DFT results

1. LuIn3O6 (R32): r²SCAN atomic volume 13.0 Å^3/atom